Computed values

the gas-phase reaction TiCl3(hfac) → TiCl3 + hfac (hfac: hexafluoroacetylacetonato) was studied in CCSD(T)//PBE0-D3(BJ) (remark: not checked against measurements), where its bond dissociation enthalpy at 298 K equals 374.5 kJ/mol.
Within ωB97M(2)//PBE0-D3(BJ), the gas-phase reaction Si(NHtBu)(OMe)3 → Si(OMe)3 + NHtBu (remark: not checked against measurements) is found to have a bond dissociation enthalpy at 298 K of 464.7 kJ/mol.
the gas-phase reaction SnH3(NMe2) → SnH2(NMe2) + H was studied in CCSD(T)//PBE0-D3(BJ), where its bond dissociation enthalpy at 298 K equals 300.6 kJ/mol.
Within ωB97M-V//PBE0-D3(BJ), the gas-phase reaction PMe2(NEt2) → PMe2 + NEt2 (remark: not checked against measurements) is found to have a bond dissociation enthalpy at 298 K of 290.3 kJ/mol, a Gibbs energy of reaction at 298 K and 1 bar of 233 kJ/mol, a Gibbs energy of reaction at 500 K and 1 bar of 194 kJ/mol and a Gibbs energy of reaction at 700 K and 1 bar of 155 kJ/mol.